| Formula | Space group | System | Theory | Result |
|---|---|---|---|---|
| B-Ta2O5 | C2/c | interstitial Mo | DD-RSH-CAM | nearest-neighbor Mo-O distance (charge state +6) 1.77 Å; nearest-neighbor Mo-O distance (charge state +5) 1.78 Å; nearest-neighbor Mo-O distance (charge state +4) 1.89 Å; nearest-neighbor Mo-O distance (charge state +3) 2.02 Å; nearest-neighbor Mo-O distance (charge state +2) 2.06 Å; nearest-neighbor Mo-O distance (charge state +1) 2.06 Å |
| sinoite (Si2ON2) | - | molybdenum substituting for silicon | HSE | nearest-neighbor Mo-O distance (charge state -1) 1.96 Å; Mo displacement from the ideal lattice site, charge state -1 0.37 Å; nearest-neighbor Mo-O distance (charge state -2) 1.89 Å; Mo displacement from the ideal lattice site, charge state -2 0.53 Å; nearest-neighbor Mo-O distance (charge state -3) 1.70 Å; Mo displacement from the ideal lattice site, charge state -3 0.81 Å |
| cubic SrTiO3 | Pm-3m, cubic | interstitial molybdenum | r²SCAN | nearest-neighbor Mo-O distance (charge state +6) 1.76 Å; nearest-neighbor Mo-O distance (charge state +5) 1.85 Å; nearest-neighbor Mo-O distance (charge state +2) 2.05 Å; nearest-neighbor Mo-O distance (charge state +1) 2.09 Å |
| rhombohedral Pb2ZrTiO6 | R3m, rhombohedral | molybdenum substituting for lead, 3a site, CN = 9 (O), d_avg = 2.77 Å | r²SCAN | nearest-neighbor Mo-O distance (charge state +1) 1.98 Å; Mo displacement from the ideal lattice site, charge state +1 0.75 Å; nearest-neighbor Mo-O distance (charge state -1) 2.14 Å; Mo displacement from the ideal lattice site, charge state -1 1.45 Å; nearest-neighbor Mo-O distance (charge state -2) 2.14 Å; Mo displacement from the ideal lattice site, charge state -2 1.41 Å |